## amorphous InGaZnO4 with surface OH, after rearrangement, recoil ejection of Ga(OH) from the surface, single-trajectory MD, 16.61 eV recoil of the whole Ga(OH) group along the outward surface normal, 3 Ga-O bonds to the surface, Ga 2.48 Å below the highest atom, 1.16 nm² cell, 0 K, departing fragment including ligands taken along by the kicked atoms and excluding any that broke off
r²SCAN molecular dynamics results
remark: may be off, as the trajectory didn't conserve energy well; a learned potential made the glass
rise of the departing fragment (at 8.73 fs): 0.52 Å
rise of the departing fragment (at 17.73 fs): 1.03 Å
rise of the departing fragment (at 28.23 fs): 1.56 Å
rise of the departing fragment (at 38.73 fs): 2.03 Å
rise of the departing fragment (at 52.23 fs): 2.55 Å
rise of the departing fragment (at 65.73 fs): 3.01 Å